{"formula": "Cu2SnSSe2", "sg": "Cmc21", "xc": "MACE-MPA-0 (machine-learned potential)", "heat of formation [eV per atom]": -0.3}
{"formula": "Ga2B2P3Sb", "sg": "R3m, No. 160", "xc": "MACE-MPA-0 (machine-learned potential)", "heat of formation [eV per atom]": -0.1}
{"formula": "LaLuV2O8", "sg": "I-4m2, No. 119", "xc": "HSE06", "heat of formation [eV per atom]": -3.1}
{"formula": "Cu2MnSiSe4", "sg": "I-42m", "xc": "PET-OMat-S+D3(BJ) (machine-learned potential)", "heat of formation [eV per atom]": -0.3}